SnZr2S3Se3 (P3m1, No. 156) by r²SCAN+D3(BJ) => lowest optical phonon at the zone centre (negative if imaginary) 20.46 cm⁻¹
CdCo2P2 (I4/mmm, No. 139) by MACE-MPA-0 (machine-learned potential) => lowest optical phonon at the zone centre (negative if imaginary) 111.9 cm⁻¹